DFT results

DFT-r2SCAN run on CsMgI3 [P63/mmc], Te substituting for I, 1 in 18 finished: energy of substitution = 2.15 eV
r2SCAN+SOC run on Ta3Mo5 [I4mm], Ta-site Ti (next to 8 Mo and 6 Ta), 1 in 12 (remark: doubtful: it includes the strain energy of another functional's geometry) finished: energy of substitution = 0.14 eV
DFT-PBEsol run on Pt2NiAl3 [P-4m2], Pt-site Ga, 1 in 8 finished: energy of substitution = 1.81 eV
DFT (LDA) run on Co3Zn2Ge2 [R-3m], Co-site Pd (11-fold site), 1 in 12 (remark: doubtful: it includes the strain energy of another functional's geometry) finished: energy of substitution = -0.15 eV
BEEF-vdW run on Ca2MgRuO6 [C2/m], Sr substituting for Mg, 1 in 4 (remark: doubtful: it includes the strain energy of another functional's geometry) finished: energy of substitution = 1.26 eV
SevenNet-0 (machine-learned potential) run on Ac2O3 [P-3m1], O-site S (6-fold site), 1 in 27 finished: energy of substitution = 1.61 eV
MS0 run on TiMo5IrAg [Pmm2], Ag-site Au, 1 in 4 (remark: doubtful: it includes the strain energy of another functional's geometry) finished: energy of substitution = -1.17 eV
PET-OMat-S (machine-learned potential) run on Sr2Pt4Ga3Bi [C222], Ga-site Sn (4-fold site), 1 in 9 finished: energy of substitution = 0.04 eV
r2SCAN+D3(BJ) run on HfNAt, N-site P in a sheet, 1 in 8 finished: energy of substitution = 3.33 eV
optPBE-vdW run on Y4O [Pm-3m], F substituting for O, 1 in 8 (remark: doubtful: it includes the strain energy of another functional's geometry) finished: energy of substitution = 0.73 eV
r2SCAN+SOC run on MoPd9Ag2 [P4/mmm], Ag-site Mg, 1 in 4 finished: energy of substitution = -1.73 eV
r2SCAN+SOC run on Ti3CrAl2C2 [P3m1], Ti-site Zr (site 3 of 3), 1 in 12 (remark: doubtful: it includes the strain energy of another functional's geometry) finished: energy of substitution = 0.59 eV
DFT-r2SCAN run on perovskite SrFeO3, Sr-site La, 1 in 7 (remark: doubtful) finished: energy of substitution = -2.82 eV
PET-MAD-S 1.6 (machine-learned potential) run on Ti3C2O [C2/m], Ti-site vanadium (site 1 of 2), 1 in 18 finished: energy of substitution = 1.26 eV
PET-OMat-S (machine-learned potential) run on ZrSc3N4 [Pm-3m], N-site C (next to 6 Sc), 1 in 16 finished: energy of substitution = 2.86 eV
DFT-PBEsol run on SrLa2Bi9 [P4/mmm], Bi-site Mg (site 2 of 4), 1 in 18 finished: energy of substitution = 0.04 eV
DFT-r2SCAN run on Ta3Nb5P8 [P1], Ge substituting for P (site 1 of 5), 1 in 16 finished: energy of substitution = 1.94 eV
BEEF-vdW run on Ge7Si7C2 [P1], C-site B (next to 4 Si), 1 in 4 (remark: doubtful: it includes the strain energy of another functional's geometry) finished: energy of substitution = -1.10 eV
PET-OMat-S (machine-learned potential) run on Y2PtAl6Ge4 [R-3m], Ge-site As (7-fold site), 1 in 16 finished: energy of substitution = -0.36 eV
HSE06+D3(BJ) run on BiS2 [C2/m], Pb substituting for Bi (site 1 of 2), 1 in 12 (remark: doubtful: it includes the strain energy of another functional's geometry) finished: energy of substitution = 0.69 eV
rev-vdW-DF2 run on Ba2Hg [I4/mmm], Hg-site In, 1 in 9 finished: energy of substitution = 0.15 eV
DFT-r2SCAN run on ReO2F3 [P21/c], O-site N (site 2 of 2), 1 in 16 (remark: doubtful: it includes the strain energy of another functional's geometry) finished: energy of substitution = 4.53 eV
MS-PBEl run on La2Pd3InSi4 [P-4m2], Pd-site Ag (5-fold site), 1 in 12 (remark: doubtful: it includes the strain energy of another functional's geometry) finished: energy of substitution = 1.79 eV
DFT-PBEsol run on La2IrGe3 [P6/mmm], Ir-site Pd, 1 in 4 finished: energy of substitution = -0.52 eV
DFT-PBEsol run on Ba2CaAl2P4 [P-1], Ca-site Lu, 1 in 4 finished: energy of substitution = -0.29 eV
OFR2 run on Hf3Ge2 [P4/mbm], Hf-site Ru (6-fold site), 1 in 18 (remark: doubtful: it includes the strain energy of another functional's geometry) finished: energy of substitution = 1.60 eV
PET-MAD-S 1.6 (machine-learned potential) run on Ca2Pd3Al4Ge [P-4m2], Ca-site Sr, 1 in 8 finished: energy of substitution = 0.12 eV
OFR2 run on Y8Bi3SbTe4 [R-3m], Te-site Br (site 1 of 2), 1 in 8 (remark: doubtful: it includes the strain energy of another functional's geometry) finished: energy of substitution = 0.74 eV
DFT-PBEsol run on double perovskite Sr2AlTaO6 [Fm-3m], Al-site Cr, 1 in 4 finished: energy of substitution = 2.84 eV
PET-OMat-S (machine-learned potential) run on γ-TiAl, Ti-site Cu, 1 in 16 finished: energy of substitution = 0.69 eV
DFT-PBEsol run on kesterite Cu2ZnGeS4 [I-4], Ge-site Se, 1 in 4 finished: energy of substitution = 2.54 eV
SevenNet-0 (machine-learned potential) run on Pt5SnSb [P4/mmm], Sb-site Cd, 1 in 4 finished: energy of substitution = 0.71 eV